Calculated properties

| Crystal | Symmetry | System | Functional | Remark | Result |
|---|---|---|---|---|---|
| ordered ZnS0.875Se0.125 | P3m1 | lithium-on-zinc substitution (site 4 of 8), 12.5% Li | PW91 | doubtful | net spin moment of the cell 0.132 μB; largest spin moment on one atom 0.071 μB |
| Al2GeSiO7 | Cm | fluorine-on-oxygen substitution (site 5 of 5), 3.57% F | r2SCAN meta-GGA | - | net spin moment of the cell 1 μB |
| Li4GeO4 | Cmcm | neutral Ge vacancy, 36-atom cell | AM05 | - | net spin moment of the cell 4 μB; largest spin moment on one atom 0.913 μB |
| AuBr | P42/ncm | lead-on-gold substitution, under -1.6% of biaxial strain in the (001) plane, 1 in 16 | MS2 | doubtful: the moment doesn't fit the electron count, so bands are partly filled on this k-mesh | net spin moment of the cell 0.556 μB; largest spin moment on one atom 0.061 μB |
| ordered CdS0.875Se0.125 | Cmmm | neutral cadmium vacancy (site 4 of 4), 32-atom cell | DFT-LDA | doubtful | net spin moment of the cell 0.333 μB; largest spin moment on one atom 0.048 μB |
| ScAl3O6 | R3 | neutral Al vacancy (site 3 of 3), 40-atom cell | DFT-LDA | - | net spin moment of the cell 2.998 μB; largest spin moment on one atom 0.276 μB |
| SiO2 | P6322 | B substituting for Si, 1 in 12 | r2SCAN+rVV10 | - | net spin moment of the cell 1 μB; largest spin moment on one atom 0.173 μB |
| Ge2SiN4 | I-42d | In substituting for Ge, 12.5% In | DFT (PBE) | - | net spin moment of the cell 1 μB; largest spin moment on one atom 0.131 μB |
| SiC | Imm2 | nitrogen-on-carbon substitution, under +2.25% of biaxial strain in the (110) plane, 6.25% N | RPBE | doubtful | net spin moment of the cell 0.085 μB; largest spin moment on one atom 0.005 μB |
| W2Mo2Te5SSe2 | Cm | Sb substituting for Te (site 4 of 5), 1 in 10 | DFT (PBE) | doubtful | net spin moment of the cell 0.123 μB; largest spin moment on one atom 0.030 μB |
| ordered Ge0.25Si0.75O2 | P-4 | boron-on-silicon substitution (site 1 of 2), 1 in 6 | PBEsol+D3 | - | net spin moment of the cell 1 μB; largest spin moment on one atom 0.270 μB |
| ordered Mg0.5Zn0.5O | P-4m2 | neutral magnesium vacancy, 64-atom cell | RPBE | - | net spin moment of the cell 2 μB; largest spin moment on one atom 0.352 μB |
| 2H-MoSe2 | P63/mmc | neutral Se interstitial, 24-atom cell | DFT-LDA | doubtful | net spin moment of the cell 0.193 μB; largest spin moment on one atom 0.095 μB |
| YBi2O4Cl | P4/mmm | Cd substituting for Bi, 25% Cd | r2SCAN meta-GGA | doubtful | net spin moment of the cell 0.998 μB |
| PbClI | Pnma | tellurium-on-chlorine substitution, 1 in 8 | DFT (PBEsol) | - | net spin moment of the cell 1 μB; largest spin moment on one atom 0.257 μB |
| TaNbO5 | Pm | nitrogen-on-oxygen substitution (site 5 of 5), 1 in 20 | DFT (PBE) | - | net spin moment of the cell 1.001 μB; largest spin moment on one atom 0.461 μB |
| In3PAsSb | Imm2 | Si substituting for Sb, 1 in 5 | HSE06 hybrid DFT | - | net spin moment of the cell 1.002 μB; largest spin moment on one atom 0.065 μB |
| Zn4Si3GeN8 | P1 | neutral Si vacancy (site 2 of 3), 32-atom cell | DFT-LDA | doubtful: the moment doesn't fit the electron count, so bands are partly filled on this k-mesh | net spin moment of the cell 2.877 μB; largest spin moment on one atom 0.665 μB |
| ZnSnO3 | P-1 | aluminum-on-tin substitution, 1 in 6 | vdW-DF | - | net spin moment of the cell 1 μB; largest spin moment on one atom 0.351 μB |
| CdMnTe2 | Cm | neutral tellurium vacancy (next to 1 Cd and 3 Mn), 32-atom cell | r2SCAN meta-GGA | - | net spin moment of the cell 0.000 μB; largest spin moment on one atom 4.401 μB |
| K6MnO4 | P63mc | iron-on-manganese substitution, 1 in 4 | RPBE | doubtful: the moment doesn't fit the electron count, so bands are partly filled on this k-mesh | net spin moment of the cell 19.11 μB; largest spin moment on one atom 4.151 μB |
| ordered In0.5Ga1.5O3 | R3 | neutral gallium vacancy (site 2 of 3), 40-atom cell | DFT (PBEsol) | doubtful | net spin moment of the cell 3 μB |
| ordered BaZr0.5Ti0.5O3 | Fm-3m | nitrogen-on-oxygen substitution, 16.7% N | DFT (PBE) | - | net spin moment of the cell 1 μB; largest spin moment on one atom 0.589 μB |
| HfSnS4 | P3m1 | phosphorus-on-sulfur substitution (site 1 of 4), 1 in 16 | DFT-LDA | doubtful | net spin moment of the cell 0.140 μB; largest spin moment on one atom 0.017 μB |
| ordered Mg0.8Zn0.2O | R-3m | neutral magnesium vacancy (site 1 of 2), 40-atom cell | DFT-LDA | doubtful: the moment doesn't fit the electron count, so bands are partly filled on this k-mesh | net spin moment of the cell 1.865 μB; largest spin moment on one atom 0.258 μB |
| CsBrF4 | Immm | neutral cesium vacancy, 24-atom cell | DFT-LDA | - | net spin moment of the cell 0.992 μB; largest spin moment on one atom 0.151 μB |
| GaAlN2 | P3m1 | C substituting for N (next to 1 Al and 3 Ga), under -2% of biaxial strain in the (0001) plane, 1 in 18 | PBE+D3(BJ) | doubtful: the moment doesn't fit the electron count, so bands are partly filled on this k-mesh | net spin moment of the cell 0.778 μB; largest spin moment on one atom 0.114 μB |
| FeSi-type OsSi | - | cobalt-on-osmium substitution, 25% Co | r2SCAN meta-GGA | - | net spin moment of the cell 1 μB; largest spin moment on one atom 1.159 μB |
| ordered Sn0.5Si0.5O2 | P-421m | indium-on-tin substitution, 1 in 4 | DFT (PBEsol) | doubtful | net spin moment of the cell 0.246 μB; largest spin moment on one atom 0.035 μB |
| Hf2ZrS3Se3 | P3m1 | antimony-on-selenium substitution (site 3 of 3), 1 in 12 | PBE+D3(BJ) | doubtful: the moment doesn't fit the electron count, so bands are partly filled on this k-mesh | net spin moment of the cell 0.556 μB; largest spin moment on one atom 0.115 μB |
| ordered Sc0.5In0.5N | P3m1 | germanium-on-indium substitution (site 1 of 3), 1 in 9 | PBE0 | doubtful | net spin moment of the cell 0.500 μB; largest spin moment on one atom 0.061 μB |
| wurtzite AlN | P63mc | neutral hydrogen in an interstitial position, 36-atom cell | DFT (PBEsol) | - | net spin moment of the cell 1 μB; largest spin moment on one atom 0.264 μB |